| Crystal | Case | Theory | Remark | Result |
|---|---|---|---|---|
| bare TiN(100) surface | reaction Mo(CO)6 → Mo(CO)5* + CO* at a full inhibitor layer of ethanol (bound by EtOH → C2H5O* + ½ H2; 6.7 per nm²), cell footprint 1.78 nm², gas pressure set to 10 Pa | transition-state theory on r2SCAN+rVV10 | not checked against measurements; from a constrained structure, not a true saddle; its electronic state is in doubt; with estimated vibrations | Arrhenius E$_a$ of the reaction from the adsorbed state at 250 °C 1.79 eV; log10 of the pre-exponential factor for the reaction from the adsorbed state in s⁻¹ at 250 °C 10.6; log10[k(250 °C)/s⁻¹] for the adsorbed precursor state reacting -6.6; log10 of the forward rate per site in s⁻¹ at 250 °C, ignoring the reverse reaction -16.6 |
| amorphous MoO3 with 4.1 OH per nm² (a model of molybdenum's native oxide) | reaction [C5H4N]H* + Hf(NMe2)4 → [C5H4N]Hf(NMe2)3* + HNMe2 (Hf(NMe2)4 = tetrakis(dimethylamido)hafnium) at a full inhibitor layer of pyridine (bound by pyridine → C5H4N* + H*; 2.0 per nm²), 1.46 nm² cell, gas at 10 Pa | transition-state theory on rev-vdW-DF2//r2SCAN+rVV10 | not checked against measurements; a structure isn't fully relaxed; from a constrained structure, not a true saddle; its electronic state is in doubt; one patch of a glass that a learned potential made; with estimated vibrations | common logarithm of the net per-site reaction rate in s⁻¹ at 150 °C, competition from other reactions ignored 3.7; common logarithm of the net per-site reaction rate in s⁻¹ at 250 °C, competition from other reactions ignored 2.5; common logarithm of the net per-site reaction rate in s⁻¹ at 350 °C, competition from other reactions ignored 1.5 |
| clean Mo(110) | reaction [C8H17O3P]H* + MoCl5 → [C8H17O3P]MoCl4* + HCl at a full inhibitor layer of octylphosphonic acid (bound by OctPO3H2 → PC8H18O3* + ½ H2; 5.9 per nm²), less one molecule per cell,, in-plane cell area 1.54 nm² | rev-vdW-DF2//r2SCAN+rVV10 | not checked against measurements; a higher saddle may lie on the way; from a constrained structure, not a true saddle; the reference layer relaxed to a lower form | transition-state level, with the zero of energy at the separated reactants 0.25 eV |
| clean Co(0001) | reaction [C4H10O3P]* + Ru(tmm)(CO)3 → [C4H10O3P]Ru(tmm)(CO)2* + CO (Ru(tmm)(CO)3 = tricarbonyl(trimethylenemethane)ruthenium) at a full inhibitor layer of butylphosphonic acid (bound by BuPO3H2 → PC4H10O3* + ½ H2; 5.4 per nm²), less one molecule per cell,, cell footprint 1.47 nm², gas pressure set to 10 Pa | transition-state theory on optB88-vdW//r2SCAN+rVV10 | not checked against measurements; a spectator ligand has slipped on or left its metal; an unconfirmed saddle; other bonds change too; the top may be a constrained point on the way into the layer; with estimated vibrations | common logarithm of the net per-site reaction rate in s⁻¹ at 150 °C, competition from other reactions ignored -34.8; common logarithm of the net per-site reaction rate in s⁻¹ at 250 °C, competition from other reactions ignored -28.5; common logarithm of the net per-site reaction rate in s⁻¹ at 350 °C, competition from other reactions ignored -24.1 |
| a-HfO$_2$ with an OH site density of 6.7 sites/nm² | (cyclopentadienyl)indium adsorbed on a full inhibitor layer of (dimethylamino)trimethylsilane (bound by SiMe3(NMe2) + H* → SiC3H9* + C2H7N; 2.5 per nm²), less one molecule per cell,, in-plane cell area 1.19 nm² | transition-state theory on optB88-vdW//r2SCAN+rVV10 | not checked against measurements; one patch of a glass that a learned potential made; with estimated vibrations | Arrhenius activation energy E$_a$,des for desorption of the intact molecule, T = 250 °C 0.75 eV; log10 of the molecular desorption rate constant in s⁻¹ at 150 °C 7.1; log10 of the molecular desorption rate constant in s⁻¹ at 250 °C 8.9; log10 of the molecular desorption rate constant in s⁻¹ at 350 °C 10.0 |
| (0001)-oriented 4H-SiC whose topmost Si atoms each carry one OH | reaction O-H* + Hf(OtBu)4 → O-Hf(OtBu)3* + tBuOH (Hf(OtBu)4 = tetrakis(tert-butoxo)hafnium), in-plane cell area 1.80 nm² | r2SCAN+rVV10 | on the hexagonally stacked one of this polytype's two terraces | d_Hf-O (new bond, product state) 2.05 Å |
| amorphous SiO2 with 4.1 OH per nm² | reaction O-H* + MoCl5 → O-MoCl4* + HCl at a full inhibitor layer of octylphosphonic acid (bound by OctPO3H2 + OH* → PC8H18O3* + H2O; 4.1 per nm²), less one molecule per cell,, 1.45 nm² cell, gas at 10 Pa | transition-state theory on HSE06-D3(BJ)//r2SCAN+rVV10 | not checked against measurements; an unconfirmed saddle; one patch of a glass that a learned potential made; the reference layer relaxed to a lower form; the separated products may be too high; the slab has a lower form; with estimated vibrations | common logarithm of the net per-site reaction rate in s⁻¹ at 250 °C, competition from other reactions ignored -5.5; common logarithm of the net per-site reaction rate in s⁻¹ at 400 °C, competition from other reactions ignored -4.5; common logarithm of the net per-site reaction rate in s⁻¹ at 550 °C, competition from other reactions ignored -3.8 |
| wurtzite CoO(0001) with 5.7 bridging OH per nm² (a model of cobalt's native oxide), carrying the product of MoO2Cl2 → MoO2Cl* + Cl* | reaction MoO2Cl* + H2 → MoHOCl(OH)*, in-plane cell area 1.40 nm² | r2SCAN+rVV10 | other bonds change too | H–O separation at the saddle point for the bond that forms 1.26 Å; Mo–H separation at the saddle point for the bond that forms 1.94 Å; transition-state distance of the cleaved H-H bond 1.03 Å; lower bound on ν$_{imag}$ of the transition state 1462 cm⁻¹ |
| amorphous WO3 with 4.1 OH per nm² (a model of tungsten's native oxide), carrying the product of O-H* + Ru(tmm)(CO)3 → O-Ru(CO)3(tmm·H)* | reaction Ru(CO)3(tmm·H)* + H2 → Ru(CO)2(tmm·H)(H2)* + CO, in-plane cell area 1.46 nm² | optB88-vdW//r2SCAN+rVV10 | not checked against measurements; one patch of a glass that a learned potential made | ΔE, separated reactants → separated products 1.54 eV |
| pristine amorphous Al$_2$O$_3$ | reaction RuCp2 → Ru(C5H5)* + C5H5* (RuCp2 = bis(cyclopentadienyl)ruthenium), in-plane cell area 1.11 nm² | r2SCAN+rVV10 | one patch of a glass that a learned potential made | d_Ru-O (new bond, product state) 2.15 Å; d_C-Al (new bond, product state) 2.06 Å |
| distorted bare cubic TaN(100) surface | reaction [C2H3O2]* + MoO2Cl2 → Cl* + [C2H3O2]MoO2Cl* at a full inhibitor layer of acetic acid (bound by AcOH → C2H3O2* + ½ H2; 5.2 per nm²), in-plane cell area 1.54 nm² | rev-vdW-DF2//r2SCAN+rVV10 | not checked against measurements; an unconfirmed saddle; the ideal slab's distortion is peculiar to this cell | transition-state level, with the zero of energy at the separated reactants 0.46 eV |
| La$_2$O$_3$(0001) (hexagonal, hydroxylated, 10.0 OH/nm²) | reaction O-H* + Ru(EtCp)2 → O-Ru(EtCp)* + EtCpH (Ru(EtCp)2 = bis(ethylcyclopentadienyl)ruthenium) at a full inhibitor layer of butanethiol (bound by BuSH + OH* → C4H9S* + H2O; 5.8 per nm²), less one molecule per cell,, in-plane cell area 1.20 nm² | optB88-vdW//r2SCAN+rVV10 | not checked against measurements; from a constrained structure, not a true saddle; the slab has a lower form; the surface has many forms, and lower ones may exist | transition-state level, with the zero of energy at the separated reactants 6.11 eV; activation energy E$_a$ referenced to the adsorbed state 7.19 eV; ΔE$_{TS}$, inhibited minus uninhibited surface, each at its best site 5.03 eV |